Calculated properties

| compound | symmetry | system | theory | remark | result | measured |
|---|---|---|---|---|---|---|
| Ir$_3$PtAl$_4$ | P4/mmm | (110) facet, 10.3 Å slab | DFT (PBEsol) | - | specific surface energy 2.22 J m⁻² | - |
| TaPt | Pmma | (110) facet, 9.5 Å slab | HSE06 hybrid DFT | - | calculated band gap E$_g$ 0.00 eV | bulk TaPt (phase not stated): band gap 0 eV (a metal, no gap) |
| Cu2HgSiTe2S2 | Fmm2 | - | r2SCAN meta-GGA | - | ΔE$_f$ -0.28 eV per atom | - |
| Sc2Bi2Sb2Te9 | - | neutral Sb-on-Sc antisite (site 1 of 2) in a sheet, 30-atom cell, from the pure elements | HSE06 hybrid DFT | doubtful: it includes the strain energy of another functional's geometry | ΔE$_f$ 3.38 eV | - |